compound & symmetry & case & functional & result & experimental value \\
\hline
rhombohedral SnPbMg₂Li₄ & R3̄m & uniaxial strain ε = +3% along [0001] & DFT-PBE & a 4.764 Å; c 24.09 Å; theoretical density 4.232 g cm⁻³; mean nearest-neighbor separation 2.925 Å; min. Li–1NN distance 2.914 Å; distance from Li to its farthest first-shell neighbor 3.052 Å & - \\
Hf3NbO8 & P-4m2 & +2% biaxial strain in the (001) plane & DFT-PBE & a 3.667 Å; c 10.35 Å; theoretical density 9.027 g cm⁻³; mean nearest-neighbor separation 2.083 Å; min. Hf–1NN distance 2.088 Å; distance from Hf to its farthest first-shell neighbor 2.088 Å & - \\
IrCoSi4 & R-3m & at 2 GPa & DFT-PBEsol & a 3.838 Å; c 19.34 Å; theoretical density 7.339 g cm⁻³; mean nearest-neighbor separation 2.305 Å & - \\
orthorhombic Ga₂B₂N₃As & Pmm2 & at 6 GPa & rev-vdW-DF2 & a 3.061 Å; length of lattice vector b 6.015 Å; c 5.372 Å; theoretical density 4.667 g cm⁻³; mean nearest-neighbor separation 1.707 Å; min. N–1NN distance 1.475 Å & - \\
orthorhombic ordered Ba₀.₅Sr₀.₅HfO₃ & Pmm2 & - & DFT-PBE & a 4.179 Å; length of lattice vector b 8.358 Å; c 4.179 Å; theoretical density 7.710 g cm⁻³; mean nearest-neighbor separation 2.252 Å; min. Sr–1NN distance 2.907 Å & - \\
trigonal ordered In₀.₅Ga₀.₅S₀.₂₅Se₀.₇₅ & P3m1 & biaxial ε∥ = +2%, (0001) plane & r2SCAN+D3(BJ) & a 3.917 Å; c 16.15 Å; theoretical density 4.938 g cm⁻³; mean nearest-neighbor separation 2.537 Å; min. Ga–1NN distance 2.434 Å; distance from Ga to its farthest first-shell neighbor 2.505 Å & - \\
tetragonal NbYO₄ & P4̄m2 & at 6 GPa & DFT (LDA) & a 3.488 Å; c 5.203 Å; theoretical density 6.447 g cm⁻³; distance from O to its farthest first-shell neighbor 2.501 Å; volumetric strain -2.820 % & NbYO4 (C2/c) at ambient pressure: density = 5.52 g/cm³ \\
tetragonal PtMn₂O₆ & P4₂/mnm & - & PBE+U & a 4.528 Å; c 9.171 Å & - \\